r2SCAN predicts that ZrMoTc2 [Fm-3m] has a phonon-limited resistivity at 300 K of 13.3 μΩ cm.

r2SCAN predicts that orthorhombic Na2Au8InAl7 intermetallic [I222, no. 23] has an energy of formation of -0.43 eV/atom.